DFT results

With MACE-MPA-0 (machine-learned potential), we obtain for Pd$_5$Sn (space group R32) a G$_{VRH}$ of 36.96 GPa, a VRH Young's modulus of 102.4 GPa, a c$_{11}$ of 204.4 GPa, a c$_{12}$ of 139.0 GPa, a c$_{13}$ of 101.4 GPa and a c$_{33}$ of 237.4 GPa. Calculations on SbTiW$_2$ (space group P4$_2$/mmc) with SevenNet-0 (machine-learned potential) yield a G$_{VRH}$ of 56.12 GPa, a VRH Young's modulus of 155.0 GPa, a c$_{11}$ of 396.5 GPa, a c$_{12}$ of 142.6 GPa, a c$_{13}$ of 142.5 GPa and a c$_{33}$ of 322.6 GPa. Calculations on HISTl$_2$ (space group P4mm) with PET-OMat-S (machine-learned potential) yield a G$_{VRH}$ of 3.84 GPa, a VRH Young's modulus of 10.16 GPa, a c$_{11}$ of 20.75 GPa, a c$_{12}$ of 8.99 GPa, a c$_{13}$ of 5.83 GPa and a c$_{33}$ of 10.41 GPa. Calculations on AuNb$_4$ (space group I4/m) with PET-OMAD-S (machine-learned potential) yield a G$_{VRH}$ of 48.23 GPa, a VRH Young's modulus of 131.9 GPa, a c$_{11}$ of 233.6 GPa, a c$_{12}$ of 120.2 GPa, a c$_{13}$ of 146.6 GPa and a c$_{33}$ of 202.8 GPa. With PET-OMat-S+D3(BJ) (machine-learned potential), we obtain for BiSb3Se4Te2 (space group Pm) a G$_{VRH}$ of 19.21 GPa, a VRH Young's modulus of 48.89 GPa and a ν$_{VRH}$ of 0.272. Calculations on AuCd$_2$Hf (space group F-43m) with SevenNet-l3i5 (machine-learned potential) yield a G$_{VRH}$ of 16.46 GPa, a VRH Young's modulus of 47.06 GPa, a c$_{11}$ of 121.7 GPa, a c$_{12}$ of 105.7 GPa, a c$_{44}$ of 26.60 GPa and a ν$_{VRH}$ of 0.429. With MACE-MPA-0 (machine-learned potential), we obtain for La2Ni3Ge (space group P-6m2) a G$_{VRH}$ of 23.90 GPa, a VRH Young's modulus of 65.28 GPa, a c$_{11}$ of 123.5 GPa, a c$_{12}$ of 82.53 GPa, a c$_{13}$ of 59.22 GPa and a c$_{33}$ of 95.67 GPa. Calculations on Ca$_3$RbSr$_2$ (space group P4/mmm) with PET-MAD-S 1.6 (machine-learned potential) yield a G$_{VRH}$ of 6.67 GPa, a VRH Young's modulus of 16.29 GPa, a c$_{11}$ of 23.11 GPa, a c$_{12}$ of -0.43 GPa, a c$_{13}$ of 6.68 GPa and a c$_{33}$ of 15.88 GPa. Calculations on Cd$_2$Se$_2$TeZn (space group P3m1) with Stillinger-Weber (force field) yield a G$_{VRH}$ of 27.99 GPa, a VRH Young's modulus of 71.62 GPa, a c$_{11}$ of 91.15 GPa, a c$_{12}$ of 34.52 GPa, a c$_{13}$ of 33.57 GPa and a c$_{33}$ of 101.7 GPa. Calculations on Li$_2$MgPbSSe$_3$ (space group P1) with PET-OMAD-S (machine-learned potential) yield a G$_{VRH}$ of 12.35 GPa, a VRH Young's modulus of 32.75 GPa, a ν$_{VRH}$ of 0.326, a v$_L$ (polycrystal) of 3.350 km s⁻¹, a transverse sound velocity v$_t$ of the polycrystalline aggregate of 1.703 km s⁻¹ and a θ$_D$^el of 194.1 K. Calculations on TiVRu2Si4 (space group P4/mmm) with r²SCAN yield a G$_{VRH}$ of 54.08 GPa, a VRH Young's modulus of 149.2 GPa, a c$_{11}$ of 301.4 GPa, a c$_{12}$ of 171.8 GPa, a c$_{13}$ of 148.3 GPa and a c$_{33}$ of 313.8 GPa. With MACE-MPA-0 (machine-learned potential), we obtain for InLuMg$_2$Y$_2$ (space group P-3m1) a G$_{VRH}$ of 27.55 GPa, a VRH Young's modulus of 69.94 GPa, a c$_{11}$ of 99.14 GPa, a c$_{12}$ of 30.55 GPa, a c$_{13}$ of 21.29 GPa and a c$_{33}$ of 110.7 GPa. Calculations on RbLaSSe (space group R3m) with PET-OMat-S (machine-learned potential) yield a G$_{VRH}$ of 19.82 GPa, a VRH Young's modulus of 49.66 GPa, a c$_{11}$ of 67.32 GPa, a c$_{12}$ of 21.10 GPa, a c$_{13}$ of 18.71 GPa and a c$_{33}$ of 52.09 GPa. Calculations on GaGe$_4$In$_3$O$_{14}$ (space group R-3m) with MACE-MPA-0 (machine-learned potential) yield a G$_{VRH}$ of 67.69 GPa, a VRH Young's modulus of 180.8 GPa, a highest zone-center phonon frequency of the computed cell of 759.3 cm⁻¹, a ν$_{VRH}$ of 0.336, a v$_L$ (polycrystal) of 6.462 km s⁻¹ and a transverse sound velocity v$_t$ of the polycrystalline aggregate of 3.213 km s⁻¹. With PET-OMAD-S+D3(BJ) (machine-learned potential), we obtain for As$_3$HgMgPSi$_2$ (space group P1) a G$_{VRH}$ of 24.47 GPa, a VRH Young's modulus of 65.92 GPa, a ν$_{VRH}$ of 0.347, a v$_L$ (polycrystal) of 4.550 km s⁻¹, a transverse sound velocity v$_t$ of the polycrystalline aggregate of 2.202 km s⁻¹ and a θ$_D$^el of 262.6 K. Calculations on Au$_2$CuMo (space group P4/mmm) with EAM (force field) yield a G$_{VRH}$ of 33.68 GPa, a VRH Young's modulus of 93.74 GPa, a c$_{11}$ of 205.7 GPa, a c$_{12}$ of 97.25 GPa, a c$_{13}$ of 132.8 GPa and a c$_{33}$ of 162.0 GPa. Calculations on Cd$_4$MgSe$_3$Te$_2$ (space group P1) with PET-OMat-S (machine-learned potential) yield a G$_{VRH}$ of 14.55 GPa, a VRH Young's modulus of 38.92 GPa, a ν$_{VRH}$ of 0.337, a v$_L$ (polycrystal) of 3.428 km s⁻¹, a transverse sound velocity v$_t$ of the polycrystalline aggregate of 1.699 km s⁻¹ and a θ$_D$^el of 179.2 K. With PET-OMAD-S (machine-learned potential), we obtain for AgC$_2$Cu$_2$LiY$_4$ (space group I4/mmm) a G$_{VRH}$ of 37.04 GPa, a VRH Young's modulus of 97.18 GPa, a highest zone-center phonon frequency of the computed cell of 713.7 cm⁻¹, a formation energy referenced to the P4/mmm phases of Y$_2$CuAgC and Y$_2$CuLiC of 0.486 meV per atom, a ν$_{VRH}$ of 0.312 and a v$_L$ (polycrystal) of 4.916 km s⁻¹. With GGA-PBEsol, we obtain for Cd$_2$Pb$_4$SSe$_3$Te$_2$ (space group Cm) a G$_{VRH}$ of 21.44 GPa, a VRH Young's modulus of 57.00 GPa, a highest zone-center phonon frequency of the computed cell of 179.6 cm⁻¹, a formation energy referenced to the P3m1 phases of Pb$_2$CdSe$_2$Te and Pb$_2$CdS$_2$Te of 3.913 meV per atom, a ν$_{VRH}$ of 0.330 and a v$_L$ (polycrystal) of 3.251 km s⁻¹. Calculations on ZnSc3Ru2 (space group P4/mmm) with PET-OMat-S (machine-learned potential) yield a G$_{VRH}$ of 45.90 GPa, a VRH Young's modulus of 119.7 GPa, a c$_{11}$ of 187.8 GPa, a c$_{12}$ of 73.45 GPa, a c$_{13}$ of 63.98 GPa and a c$_{33}$ of 147.1 GPa. Calculations on AgGaHg$_2$Te$_4$ (space group I-42m) with BEEF-vdW yield a G$_{VRH}$ of 12.28 GPa, a VRH Young's modulus of 32.68 GPa, a c$_{11}$ of 42.52 GPa, a c$_{12}$ of 26.99 GPa, a c$_{13}$ of 27.46 GPa and a c$_{33}$ of 40.89 GPa. Calculations on ScSb3S6 (space group R-3) with SevenNet-l3i5 (machine-learned potential) yield a G$_{VRH}$ of 12.01 GPa, a VRH Young's modulus of 31.18 GPa, a c$_{11}$ of 35.85 GPa, a c$_{12}$ of 16.34 GPa, a c$_{13}$ of 20.34 GPa and a c$_{33}$ of 50.72 GPa. Calculations on Al$_3$Ga$_4$InSb$_8$ (space group R3m) with GGA-PBEsol yield a G$_{VRH}$ of 27.83 GPa, a VRH Young's modulus of 70.55 GPa, a c$_{11}$ of 91.71 GPa, a c$_{12}$ of 32.68 GPa, a c$_{13}$ of 26.98 GPa and a c$_{33}$ of 98.61 GPa. Calculations on GaInSSe$_2$ (space group Cc) with SevenNet-l3i5 (machine-learned potential) yield a G$_{VRH}$ of 7.06 GPa, a VRH Young's modulus of 18.59 GPa, a highest zone-center phonon frequency of the computed cell of 354.5 cm⁻¹, a formation energy referenced to the I41md phases of In$_2$SSe$_2$ and Ga$_2$SSe$_2$ of -5.329 meV per atom, a ν$_{VRH}$ of 0.317 and a v$_L$ (polycrystal) of 2.600 km s⁻¹.